| Compound | Symmetry | Case | Theory | Result |
|---|---|---|---|---|
| AlAg₇ | Fm3̄m | point defect Alᵢ⁰, simulation box of 32 atoms | r²SCAN | mean density of states in a window of roughly ±0.4 eV centred on EF 0.270 states/eV per atom |
| PdRb₂P₂(100) | Cmcm | t_film = 9.7 Å | r²SCAN | electron work function 2.41 eV |
| Mo₄Co₂NbTa₂ | C2/m | - | GGA-PBEsol | mean density of states in a window of roughly ±0.4 eV centred on EF 0.929 states/eV per atom; DOS spin polarization near EF -7.12 %; max. atomic spin moment ms 1.004 μ_B |
| Al₂Mg₆Sr | P4/mmm | point defect K_Sr, 1 of 4 replaced | MS0 | mean density of states in a window of roughly ±0.4 eV centred on EF 0.395 states/eV per atom |
| AgBa | - | (010)-oriented film, approx. thickness 10 Å, Au instead of the outermost Ag | GGA-PBEsol | mean density of states in a window of roughly ±0.2 eV centred on EF 0.695 states/eV per atom |
| Al₂Ga₂N₃P | Cmm2 | - | r²SCAN | volume per atom 13.0 Å³/atom |
| Zr2Zn3 | P4/mbm | neutral Zn vacancy (9-fold site), 30-atom cell, Zr-rich | PET-OMAD-S (machine-learned potential) | formation energy E_f 1.05 eV |
| VCsCl₆(010) | C2/m | t_film = 17.2 Å | HSE03 | calculated direct band gap 1.712 eV |